Crystal & Symmetry & System & Method & Solution energy of Pd [eV] & Enthalpy of dissolution per Pd atom at saturation [eV] & Volume change per Pd solute atom [Å^3] \\
\hline
D022 Al₃Ti & - & dilute Pd dopant & r²SCAN & -1.34 & 0.67 & -2.0 \\
tetragonal Hf₂N & No. 136 & dilute Pd dopant & r²SCAN & 2.44 & 3.98 & -1.3 \\
orthorhombic Ti₂GeSi₃ & No. 20 & dilute Pd dopant & r²SCAN & 0.09 & 1.10 & -0.2 \\
Ti4CN3 & R-3m & dilute Pd solute & r²SCAN & 3.55 & 3.91 & 13.2 \\